Simulation summary

According to r2SCAN, Al$_3$Au$_4$Cu$_2$ [Imm2] has a bulk modulus B of 146 GPa.

According to r2SCAN, RbBa7Lu4Bi4O24 [P-43m] has a bulk modulus B of 123 GPa.

At the r2SCAN+U level, MoSi$_2$O$_7$ [Cc] shows a bulk modulus B of 20 GPa.

At the r2SCAN level, KC$_2$HO$_2$N$_{10}$·H$_2$O [P2$_1$/c] shows a bulk modulus B of 18 GPa.

At the r2SCAN+rVV10 level, Ti3SnO8 [P2] shows a bulk modulus B of 222 GPa.

At the r2SCAN+rVV10 level, ReTeS [F-43m] shows a bulk modulus B of 86 GPa.

At the r2SCAN+rVV10 level, MgCa$_2$Te$_3$ [C2/m] shows a bulk modulus B of 44 GPa.

At the r2SCAN+U level, AlFeNa$_2$O$_4$ [C222$_1$] shows a bulk modulus B of 77 GPa.

At the r2SCAN level, CsRbZn8Sb2Te6O32 [P2] shows a bulk modulus B of 109 GPa.

At the r2SCAN+rVV10 level, AlNaGeTe$_4$ [I-4] shows a bulk modulus B of 20 GPa.

At the r2SCAN level, AlMn$_2$B [P6$_3$/mmc] shows a bulk modulus B of 107 GPa.

According to r2SCAN, Ni$_4$Cu$_{18}$Te$_{15}$ [P4mm] has a bulk modulus B of 39 GPa.